First-principles data

According to dielectric-dependent PBE0, a Si channel with an amorphous La0.9Sc0.1O1.5 dielectric (remark: a learned potential made the glass; this method failed its lab check) has a calculated band-gap energy of the gate insulator of 4.991 eV.
According to dielectric-dependent PBE0, amorphous TiO2 on monolayer MoS2 (remark: a learned potential made the glass; this method failed its lab check) has a calculated band-gap energy of the gate insulator of 4.661 eV.
According to dielectric-dependent PBE0, a GaN channel with an amorphous Al0.5Si0.5O1.5N0.17 dielectric (remark: a learned potential made the glass) has a calculated band-gap energy of the gate insulator of 7.489 eV.
At the dielectric-dependent PBE0 level, amorphous Hf0.6Sc0.4O1.8 on monolayer WSe2 (remark: a learned potential made the glass; this method failed its lab check) shows a calculated band-gap energy of the gate insulator of 6.074 eV.
According to dielectric-dependent PBE0, an AlGaAs2 channel with an amorphous In0.8Ta0.2O1.7 dielectric (remark: a learned potential made the glass; this method failed its lab check) has a calculated band-gap energy of the gate insulator of 3.548 eV.
According to dielectric-dependent PBE0, a 4H-SiC channel with an amorphous La0.9Be0.1O1.45 dielectric (remark: a learned potential made the glass) has a calculated band-gap energy of the gate insulator of 5.266 eV.
According to dielectric-dependent PBE0, a GaAs channel with an amorphous Si0.7Hf0.3O2 dielectric (remark: a learned potential made the glass; this method failed its lab check) has a calculated band-gap energy of the gate insulator of 8.446 eV.
According to dielectric-dependent PBE0, a 1L-WS2 channel with an amorphous Zr0.8Si0.2O2 dielectric (remark: a learned potential made the glass; this method failed its lab check) has a calculated band-gap energy of the gate insulator of 6.101 eV.
According to dielectric-dependent PBE0, a 3C-SiC channel with an amorphous NdO0.91N0.39 dielectric (remark: a learned potential made the glass; this method failed its lab check; 4f levels left out) has a calculated band-gap energy of the gate insulator of 2.816 eV.
According to dielectric-dependent PBE0, amorphous Ti0.9B0.1O1.19N0.51 on GaN (remark: a learned potential made the glass) has a calculated band-gap energy of the gate insulator of 3.294 eV.
According to dielectric-dependent PBE0, an AlGaAs2 channel with an amorphous Nb0.5Y0.5O1.71N0.19 dielectric (remark: a learned potential made the glass; this method failed its lab check) has a calculated band-gap energy of the gate insulator of 4.601 eV.
According to dielectric-dependent PBE0, amorphous Sc2O3 on GaP (remark: a learned potential made the glass; this method failed its lab check) has a calculated band-gap energy of the gate insulator of 5.777 eV.